Calculated properties

Within rSCAN, a 2D slab of iron thiogallate (+2.25% biaxial strain in its plane) is found to have an E$_{vac}$ − E$_{CBM}$ of 4.12 eV. A sheet of CdI2 (+0.75% biaxial strain in its plane) was studied in WC, where its E$_{vac}$ − E$_{CBM}$ equals 3.76 eV. Within DFT-HSE06, a 2D slab of ordered HfS$_{1.5}$Se$_{0.5}$ is found to have an E$_{vac}$ − E$_{CBM}$ of 4.88 eV. A 2D slab of ordered W$_{0.5}$Mo$_{0.5}$Se$_{2}$ (+0.75% uniaxial strain in its plane, at right angles to a shortest lattice vector) was studied in SCAN, where its E$_{vac}$ − E$_{CBM}$ equals 3.90 eV.